Calculated properties

Task: estimate the r2SCAN+D3(BJ) result for PtTiNb₂S₈ (P3m1, trigonal) (-1.2% biaxial strain parallel to (0001)).
Answer: min. optical phonon freq. at Γ (imag. as negative) 21.61 cm-1

Q: What does DFT-PBEsol give for ZrSc₃Ag₄Ga₄ (C2/m, monoclinic)?
A: The E_form is -0.45 eV atom⁻¹.

Task: estimate the revTPSS result for GeSi5 (C2/m) (remark: doubtful: it includes the strain energy of another functional's geometry).
Answer: E_form 0.00 eV atom⁻¹

Task: estimate the optB88-vdW result for La₄Zn₄Ge₂InSn (Imm2, orthorhombic).
Answer: N(E) within ~0.4 eV of EF 0.740 states/eV per atom

Task: estimate the DFT-PBEsol result for 1T-palladium diselenide (sheared by +0.75% between the [0001] and [11̄00] axes).
Answer: N(E) within ~0.2 eV of EF 0.405 states/eV per atom, ⟨vF⟩ 5.740 10⁵ m/s, elastic strain energy 0.048 meV/atom and shear stress component 0.144 GPa

Task: estimate the DFT-PBEsol result for PtNi₂Si₃ (P4/mmm, tetragonal).
Answer: E_form -0.33 eV atom⁻¹

Task: estimate the hybrid DFT (HSE06) result for AgCuBi2S2Te2 (C2).
Answer: E_form -0.15 eV atom⁻¹

Q: What does DFT-PBEsol give for LaAuS2 (P21/m)?
A: The average ε∞ is 6.373 and the long-wavelength refractive index n∞ averaged over polarisation directions is 2.525.

Q: What does MACE-MPA-0 (machine-learned potential) give for Zn₂SnSe₄ (I4̄, tetragonal)?
A: The compression modulus is 34 GPa.

Q: What does SOGGA give for Bi₃SbS₄O₄ (Amm2, orthorhombic) (remark: doubtful: the cell and its end members may not have kept one structure)?
A: The excess enthalpy over a mechanical mixture of I4/mmm BiSO and I4/mmm SbSO is -4.623 meV/atom.

Q: What does DFT (r2SCAN) give for TaNi₂Si₂ (I4/mmm, tetragonal)?
A: The elastic stiffness c33 is 341.9 GPa, the elastic stiffness c44 is 93.06 GPa, the Poisson's ratio from the Hill-averaged bulk and shear moduli is 0.322, the isotropic aggregate VP is 6.021 km s⁻¹, the transverse elastic wave velocity in the polycrystal is 3.085 km s⁻¹ and the elastic Debye temperature θD is 441.5 K.

Q: What does DFT (r2SCAN) give for WRuAl₂ (I4/mmm, tetragonal) (using the WRuNi₂ cell parameters)?
A: The average nearest-neighbor distance ⟨dNN⟩ is 2.573 Å and the avg. NN distance at the Al site (12 neighbors) is 2.605 Å.

Task: estimate the hybrid DFT (HSE06) result for CaMgS₂ (P4/mmm, tetragonal) (+2.4% biaxial strain parallel to (001)).
Answer: cell parameter a 3.966 Å, unit-cell edge length c 5.420 Å, theoretical density 2.503 g/cm^3, average nearest-neighbor distance ⟨dNN⟩ 2.710 Å, shortest center-to-vertex distance in the S coordination polyhedron 2.710 Å and longest S bond length in the first coordination shell 2.804 Å

Q: What does r2SCAN+SOC give for WSi₅C₆ (C222, orthorhombic)?
A: The N(E) within ~0.4 eV of EF is 0.375 states/eV per atom.

Q: What does vdW-DF2 give for ScIrGa2 (Cmcm) (-1.5% uniaxial strain along [010]) (remark: doubtful: it relaxed to a cell whose proportions differ from the given one's by over 8%)?
A: The N(E) within ~0.2 eV of EF is 0.637 states/eV per atom, the elastic strain energy is 0.986 meV/atom and the stress along the uniaxial loading direction (positive for tension) is -1.153 GPa.

Task: estimate the DFT (r2SCAN) result for Ca₂Cu₂In (Immm, orthorhombic) (using the Ba₂Cu₂In cell parameters) (remark: without LO-TO splitting).
Answer: highest Γ-point phonon frequency 142 cm-1

Q: What does DFT-PBEsol give for LaMgAg2In2 (P-3m1)?
A: The ρλ perpendicular to the c-axis is 15.52 10⁻¹⁶ Ω m², the out-of-plane (c-axis) ρλ product is 10.78 10⁻¹⁶ Ω m², the Poisson's ratio from the Hill-averaged bulk and shear moduli is 0.355, the isotropic aggregate VP is 3.553 km s⁻¹, the transverse elastic wave velocity in the polycrystal is 1.683 km s⁻¹ and the elastic Debye temperature θD is 198.2 K.

Q: What does BEEF-vdW give for ZrNi₂P₂ (I4/mmm, tetragonal)?
A: The N(E) within ~0.2 eV of EF is 0.413 states/eV per atom.

Q: What does hybrid DFT (HSE06) give for Ca₄PBr₅ (C2/m, monoclinic)?
A: The compression modulus is 21 GPa.

Task: estimate the DFT (r2SCAN) result for NaLiHfF₆ (P312, trigonal) (remark: doubtful).
Answer: hole effective mass (harmonic mean over directions) 2.389 mₑ

Q: What does DFT-PBEsol give for Ca₃Zn₅S₅Se₃ (P3m1, trigonal)?
A: The conduction-band effective mass is 0.18 mₑ.

Q: What does optB88-vdW give for TiIn (Pmma)?
A: The N(E) within ~0.4 eV of EF is 1.131 states/eV per atom.

In the lab, Si0.5Ge0.5 (alloy, amorphous) shows an optical gap of 1.43 eV (film, hydrogenated a-Si,Ge:H, about 50 at.% Ge, magnetron sputtered, Tauc plot).
Task: estimate the hybrid DFT (HSE06) result for ordered Si₀.₅Ge₀.₅ (Fmmm, orthorhombic).
Answer: calculated band gap 0.54 eV

Task: estimate the hybrid DFT (HSE06) result for Sc₂Te (P6₃mc, hexagonal).
Answer: calculated band gap 0.00 eV